{"compound": "reaction Mo(acac)3(g) + 9 H2O2(g) → Mo(s) + 9 CO2(g) + 6 CO(g) + 39/2 H2(g)", "system": "acac: acetylacetonate", "method": "ωB97M(2) with measured sublimation enthalpies", "remark": "the same calculation in ωB97M-V missed its lab check", "enthalpy change of the reaction at 298 K [eV]": -18.48}
{"compound": "reaction RuCp2(g) + 20 O3(g) → Ru(s) + 10 CO2(g) + 5 H2(g) + 20 O2(g)", "method": "ωB97M-V with measured sublimation enthalpies", "remark": "this method missed its lab check", "enthalpy change of the reaction at 298 K [eV]": -80.19}